Simulation summary

* Gd2IrO5 (space group C2/m): r²SCAN+rVV10 mean atomic volume 14 Å³ per atom
* ErCoGe (space group Pnma): r2SCAN meta-GGA (remark: 4f moments left out) magnetic moment per atom 0.0 μB/atom
* GeTaN3 (space group P21/m): r2SCAN meta-GGA crystal density 8.04 g/cm3, decomposition energy (negative if stable) 58 meV per atom, energy of cohesion 5.94 eV atom⁻¹
* MnAlSi (space group P4/nmm): r2SCAN meta-GGA bulk elastic modulus 187 GPa
* SnVO3F (space group C2/m): r²SCAN+rVV10 mean atomic volume 11 Å³ per atom
* SiB5C (space group Cm): r2SCAN meta-GGA mean atomic volume 8 Å³ per atom
* Cd4O(OH)3Cl3 (space group C2/m): r²SCAN+rVV10 magnetic moment per atom 0.0 μB/atom
* Sc2Mn3Ru (space group P63/mmc): r2SCAN meta-GGA formation enthalpy -0.3 eV atom⁻¹
* Rh2P (space group Fm-3m), (111) surface: DFT (PBEsol) surface energy σ 1.9 J m⁻²
* Al2SnAs2 (space group Amm2): r²SCAN+rVV10 formation enthalpy -0.4 eV atom⁻¹
* IrVO3 (space group R3c): r²SCAN+U magnetic moment per atom 0.4 μB/atom
* K2Ba3Ta2Re2O13 (space group Cmcm): r2SCAN meta-GGA G 89 GPa, Young's modulus of elasticity 226 GPa
* LiMgMnMoO4 (space group I-4m2): r²SCAN+U largest atom-resolved magnetic moment 4.15 μB, saturation magnetization 0.00 T, energy change from FM to the most stable non-FM ordering -139 meV per magnetic atom
* Cu29MgO24(AsO4)4 (space group P-1): r2SCAN meta-GGA (remark: the magnetic order is undecided) largest atom-resolved magnetic moment 0.68 μB, saturation magnetization 0.01 T, energy change from FM to the most stable non-FM ordering -47 meV per magnetic atom
* (H3O)Fe2O(AsF5)(AsF6)3F2 (space group C2/m): r²SCAN+U+rVV10 crystal density 3.16 g/cm3
* iron sesquioxide (space group C2/m): r²SCAN+U+rVV10 crystal density 4.82 g/cm3, decomposition energy (negative if stable) 57 meV per atom [experiment: Fe2O3 (hexagonal, R-3c): density = 5.24 g/cm³]